crystal; case; functional; remark; indium-115 quadrupolar coupling C_Q [MHz]
amorphous phase of InGaZnO₄ (270 K/ps quench); "In atom (bonded to 4 O; to 5 O without the defect; 3.07 Å from the defect) at an O vacancy (charge +2; the missing O was bonded to 1 In and 2 Zn; nearest metals Zn at 2.6 Å, Zn at 2.7 Å, In at 3.1 Å, Zn at 3.5 Å and Ga at 3.6 Å)"; HSE06 on r²SCAN geometries; "such values missed their lab check, which had only other elements; a learned potential made the glass; includes a lasting rearrangement of the glass"; -320